crystal & space group & system & expt. & method & result \\
\hline
WC-type TaC & P-6m2 & - & TaC (B1, Fm-3m): shear modulus = 220 GPa (300 K); TaC (face-centered cubic, Fm-3m): Young's modulus = 537 GPa & PBE & density of states within about 0.2 eV of the Fermi energy 0.816 states/eV per atom; ⟨vF⟩ 3.702 10⁵ m/s; GH 137.1 GPa; Hill-averaged Young's modulus 356.4 GPa; single-crystal elastic constant C11 526.2 GPa; single-crystal elastic constant C12 172.4 GPa \\
Ru₄Ge₃C & R3 & - & - & PBE & lowest ω_opt(Γ) (< 0 if imaginary) 117.9 cm-1 \\
Hf2ZrNb3N6 & P3m1 & - & - & LDA & atomic volume 10.8 Å^3/atom \\
SnSi₄C₅ & I4̄m2 & - & - & PBE & θD^el 878.3 K \\
ZrFe₂CaO₆ & R32 & - & - & MACE-MPA-0 (machine-learned potential) & atomic volume 11.4 Å^3/atom \\
Sn2Pb6Se5Te3 & Pm & - & - & rVV10 & theoretical Eg^dir 0.228 eV \\
TiZrC₂ & P6̄m2 & - & - & PBE & density of states within about 0.2 eV of the Fermi energy 0.135 states/eV per atom \\
NaAg3Li4S4 & P-43m & +1% biaxial strain in the (001) plane & - & LDA & energy relative to the unstrained structure 0.939 meV atom⁻¹; mean in-plane stress (negative in compression) 0.897 GPa \\
ZnMgGe₂O₆ & C2/c & at the lattice parameters of MgZnSi₂O₆ & - & r2SCAN & average distance from each atom to its closest neighbor 1.774 Å; avg. NN distance at the Ge site (4 neighbors) 1.745 Å \\
Fe₄Mn & Fmmm & - & - & MEAM (force field) & atomic volume 11.8 Å^3/atom \\
Zr₄Hf₂CN₅ & P3m1 & - & - & LDA & theoretical band-gap energy 0.00 eV \\
AlZnPt₆ & P4/mmm & - & - & MACE-MPA-0 (machine-learned potential) & formation enthalpy -0.52 eV/atom \\